First-principles data

transition-state theory on optB88-vdW//r²SCAN+rVV10 run on methylated a-SiO2 slab modeling SiOCH, bearing 2.8 Si-CH3 groups and 1.4 OH groups per nm², reaction O-H* + MoO2Cl2 → O-MoO2Cl* + HCl at a full inhibitor layer of acetic acid (bound by AcOH + OH* → C2H3O2* + H2O; 0.7 per nm²), 1.45 nm² supercell, gas pressure 10 Pa (remark: not checked against measurements; one patch of a glass that a learned potential made; the slab may have a lower form; with estimated vibrations) finished: Arrhenius activation energy of the reaction from the adsorbed state (400 °C) = 1.00 eV, log10 of the rate constant of the reaction from the adsorbed state in s⁻¹ (400 °C) = 5.0, log10 of the reverse rate constant in s⁻¹ (400 °C) = 8.4, Arrhenius activation energy of desorption of the gaseous product (400 °C) = 0.29 eV, log10 of the rate constant of desorption of the gaseous product in s⁻¹ (400 °C) = 12.7, log10 of the reaction probability per collision (400 °C) = -7.8
B2GP-PLYP-D3(BJ)//ωB97X-D3(BJ) run on gas-phase ion-pair formation e⁻ + MgH(NEtMe) → Mg(NEtMe)⁺ (rearranged) + H⁻ + e⁻ (remark: not checked against measurements) finished: thermochemical threshold energy at 0 K = 9.02 eV
r2SCAN meta-GGA run on rhodium (space group Fm-3m), uniaxial tension along [111] superimposed on a constant hydrostatic pressure of 8 GPa, other stress components relaxed, stress and strain relative to the hydrostatic state (remark: run without spin, though a magnetic state lies lower at the highest stress; past the first instability in r2SCAN) finished: true tensile stress (at 25% tensile strain) = 46.3 GPa, true tensile stress (at 27.5% tensile strain) = 45.3 GPa
optB88-vdW//rev-vdW-DF2 run on (CH3)2NNH2* dissociation into N(CH3)2* and NH2* on Mo(110) (remark: the same calculation in rev-vdW-DF2 missed its lab check) finished: activation barrier from the adsorbed reactant = 0.29 eV, energy of the transition state relative to the gas-phase reactant = -1.51 eV
r2SCAN meta-GGA run on low-density amorphous structure of InGaZnO4 at 5.24 grams per cubic centimetre, O atom (bonded to 1 In and 2 Ga; 2.84 Å from the defect) at an O vacancy (charge 0; the missing O was bonded to 2 Ga and 2 Zn; nearest metals Ga at 1.5 Å, Ga at 1.6 Å, Zn at 2.5 Å, Zn at 3.3 Å and Zn at 3.6 Å) (remark: such values missed their lab check; a learned potential made the glass) finished: quadrupole coupling C_Q of ¹⁷O = 4.79 MHz, field-gradient asymmetry η = 0.43
transition-state theory on rev-vdW-DF2//r²SCAN+rVV10 run on bare Cu(111) slab, reaction Zr(NMe2)4 → Zr(NMe2)3* + NMe2* (Zr(NMe2)4 = tetrakis(dimethylamido)zirconium) at a full inhibitor layer of butanethiol (bound by BuSH → C4H9S* + ½ H2; 6.1 per nm²), less one molecule per cell,, 1.48 nm² supercell, gas pressure 10 Pa (remark: not checked against measurements; a higher saddle may lie on the way; a surface atom is drawn up, over an unknown barrier; an unconfirmed saddle; with estimated vibrations) finished: log10 of the rate constant of the reaction from the adsorbed state in s⁻¹ (250 °C) = -26.0
r²SCAN ΔSCF run on diamond cubic silicon, complex of substitutional S and substitutional Ga, charge +1, atom: Ga with 3 Si at 2.37 Å and 1 S at 2.64 Å, part of the defect (remark: such values missed their lab check, which had only other elements; one k-point can split like atoms by about 0.3 eV) finished: core-level Ga 2p binding-energy shift (relative to Ga on Si's site at charge -1) = 1.40 eV, initial-state part of the Ga 2p shift (relative to Ga on Si's site at charge -1) = 1.21 eV, final-state (screening) part of the Ga 2p shift (relative to Ga on Si's site at charge -1) = 0.19 eV
r²SCAN+rVV10//rev-vdW-DF2 run on reaction Mo(N(CH3)2)4(g) + 2 SiH3CH3(g) → MoSi2(s) + 2 HN(CH3)2(g) + 2 CH3NCH2(g) + 2 H2(g) + 2 CH4(g) (remark: this method missed its lab check, putting depositions too far uphill) finished: electronic reaction energy = -1.39 eV, reaction free energy with each gas at 1 bar (200 °C) = -4.59 eV, reaction free energy with each gas at 1 bar (300 °C) = -5.22 eV, reaction free energy with each gas at 1 bar (400 °C) = -5.86 eV
r²SCAN+rVV10 run on bare Ru(0001), O atom (bonded to H and C, and to Ru of the surface) of intact adsorbed MeOH, coverage 0.99 per nm² finished: bond length O-H = 0.97 Å, bond length O-C = 1.44 Å, bond length O-Ru (to the surface) = 2.24 Å, height above the adsorbate-free surface's top heavy atom = 2.3 Å
r²SCAN on HSE06 geometries run on wurtzite ZnO (space group P63mc), Ag on Zn's site, charge 0, spin 1/2, about C3v symmetry, nucleus: Ag with 4 O at 2.08 to 2.21 Å, part of the defect and with the most spin (remark: transition-metal guests' couplings missed their lab check; the orbital term is left out, and may be large) finished: isotropic ¹⁰⁷Ag hyperfine coupling a = 77.0 MHz, axial ¹⁰⁷Ag hyperfine coupling b (A∥ = a + 2b) = -27.0 MHz
r²SCAN+rVV10 run on non-crystalline Al2O3, reaction Al-O + CH3OH → Al-OCH3 + H-O of one molecule with one Al-O bond, at the barrier top, for one 1.73 Å bond chosen for a low TS, joining the attacked Al (4 O neighbours) and the leaving O (3 Al neighbours, at 127° and 134° to the bond) (remark: a learned potential made the glass; other bonds change too; the attacked bond doesn't fully break) finished: Bader charge of the attacked Al = 2.50 e, Bader charge of the leaving O = -1.55 e, Bader charge of the molecule's O = -1.30 e, Bader charge of the transferred H = 0.61 e
ωB97M-V//ωB97X-D3(BJ) run on the gas-phase dissociation NEtMe2⁺ → NEtMe⁺ (rearranged) + CH3, parent molecule: ethyldimethylamine (remark: not checked against measurements) finished: dissociation energy at 0 K = 0.83 eV
ωB97M-V/C-PCM//B3LYP-D4 run on H2O + Ge(OH)3(SGeH3) → Ge(OH)4 + SH(GeH3) (in water), 1 M undissociated species in pure water, implicit solvent only (remark: checked against only a few measurements) finished: Gibbs energy of reaction at 25 °C = -1.7 kJ/mol
DFT-LDA run on MgO in the rock-salt structure, (111) film clamped to the lattice of VN, space group R-3m, pseudocubic axes a ≤ b ≤ c (remark: the same calculation in PBEsol on the r2SCAN+rVV10 structure missed its lab check) finished: optical permittivity along a = 3.06, optical permittivity along b = 3.06, optical permittivity along c = 3.06
r2SCAN meta-GGA run on (20-23)[1-210] STGB in hcp Os (remark: not checked against measurements) finished: work of separation = 5.71 J/m²
HSE06 hybrid DFT run on HZO (space group Pc), Al at an interstitial site, ordered alloy, lowest-energy configuration along the migration path (remark: a rival form or path lies close; not checked against measurements) finished: relaxation volume (charge +3, Fermi level at the valence band top) = 18.0 Å³, relaxation volume (charge +3, Fermi level at the conduction band bottom) = 23.2 Å³
harmonic transition-state theory on r²SCAN+rVV10//rev-vdW-DF2 run on reaction cyclo[CH(SiCl3)CHCHCHCH]* → cyclo[CH(SiCl2)CHCHCHCH]* + Cl* on Si-terminated TiSi(210) (axes b < c < a) (remark: the same calculation in rev-vdW-DF2 missed its lab check on barriers) finished: log10 of the forward rate constant in s⁻¹ (200 °C) = 3.4, log10 of the forward rate constant in s⁻¹ (300 °C) = 4.8, log10 of the forward rate constant in s⁻¹ (400 °C) = 5.7, log10 of the backward rate constant in s⁻¹ (300 °C, per site at unit coverages) = -8.3, log10 of the reaction probability per collision from the gas (300 °C) = -4.1
rev-vdW-DF2//r²SCAN+rVV10 run on a-Si3N4 with an areal density of 4.3 per nm² for NH2 and 4.3 per nm² for NH, MoO2Cl2 adsorbed on a full inhibitor layer of butylamine (bound by BuNH2 → C4H11N*; 1.7 per nm²), A = 1.16 nm² per cell (remark: not checked against measurements; one patch of a glass that a learned potential made; the slab has a lower form) finished: molecular adsorption energy (negative if bound) = -1.63 eV
LC-ωPBE-D3(BJ)/SMD//B3LYP-D4 run on HO2⁻-mediated Si–H bond oxidation of the Si model cluster Si(SiH3)2F–H in water, 3 more waters included explicitly, 1 mol dm⁻³ etchant, oxidation proceeds stepwise (remark: this method missed its lab check) finished: Gibbs energy barrier at 25 °C (largest rise from the reactants or any minimum reached first) = 84.6 kJ/mol, log10 of the Eyring rate per bond in s⁻¹ (25 °C, 1 mol/L of etchant) = -2.0
r²SCAN-D4/SMD//B3LYP-D4 run on aqueous cleavage of the Si-H bond of SiH(SiH3)2-H (a cluster model of silicon) by water (helped by F⁻), explicit solvation by 3 further H2O, 1 mol dm⁻³ etchant, by an associative mechanism (remark: this method missed its lab check) finished: Gibbs energy barrier at 25 °C (largest rise from the reactants or any minimum reached first) = 95.1 kJ/mol, log10 of the Eyring rate per bond in s⁻¹ (25 °C, 1 mol/L of etchant) = -3.9
HSE06 on r²SCAN geometries run on amorphous oxide with a metal composition of In:Ga:Zn = 4:1:1, O atom (bonded to 3 In and 1 Zn at 2.06 to 2.29 Å), no defects, quench #2 (remark: such values missed their lab check; a learned potential made the glass) finished: quadrupole coupling C_Q of ¹⁷O = -3.67 MHz
r2SCAN meta-GGA run on amorphous In-Ga-O with In:Ga = 1:1, O atom (bonded to 2 In and 1 Ga; 2.84 Å from the defect) at an O vacancy holding two H (charge +2; as one H on metal and a hydroxyl; the missing O was bonded to 1 In and 2 Ga; nearest metals Ga at 1.8 Å, Ga at 1.9 Å, In at 2.4 Å, Ga at 3.4 Å and In at 3.8 Å) (remark: not checked against measurements; a learned potential made the glass; without the cell's charged background, about 0.2 eV higher per unit of positive charge; with the core hole its sign may differ) finished: initial-state O 1s binding-energy shift (relative to its element's mean in the defect-free film) = 0.36 eV, initial-state O 1s binding-energy shift (relative to the same atom without the defect) = 0.31 eV
HSE06 hybrid DFT run on H interstitial in a TiN(001)/amorphous Ta2O5/TiN(001) stack, 1.1 Å from the terminating plane of the electrode at interface 1, density per area 8.6×10¹³ cm⁻² (remark: one site in one model; not checked against measurements) finished: formation energy at the electrode's Fermi level (against H2 molecules) = 0.45 eV
HSE06 hybrid DFT run on substitutional O2 at the S site in a freestanding GaS monolayer finished: most stable charge with Fermi level in mid gap = 0.00 e, only stable charge = 0.00 e